Within PBE0-D3(BJ)//ωB97X-D3(BJ), the gas-phase dissociative ionization e⁻ + WO2(NMe2)2 → WO2(NMe2) + NMe2⁺ (rearranged) + 2 e⁻ (remark: not checked against measurements) is found to have a thermodynamic threshold (T = 0 K) of 9.66 eV.
Within PBE0-D3(BJ)//ωB97X-D3(BJ), electron-impact ion-pair formation from gas-phase Fe(CO)4(PF3) yielding Fe(CO)4⁺ and PF3⁻ (remark: not checked against measurements; the double hybrid and the other functionals disagree; a ground state's spin is unsure) is found to have a thermodynamic threshold (T = 0 K) of 9.04 eV.
the gas-phase dissociative ionization e⁻ + Cr(CO)4(SMe2) → Cr(CO)3(SMe2)⁺ + CO + 2 e⁻ was studied in ωB97M-V//ωB97X-D3(BJ) (remark: not checked against measurements; far from the other functionals; a ground state's spin is unsure), where its thermodynamic threshold (T = 0 K) equals 7.07 eV.
the gas-phase dissociative electron attachment e⁻ + GaMe2(iPr-amd) → GaMe2 + iPr-amd⁻ (iPr-amd: N,N'-diisopropylacetamidinato) was studied in ωB97M-V//ωB97X-D3(BJ) (remark: not checked against measurements), where its thermodynamic threshold (T = 0 K) equals 2.38 eV.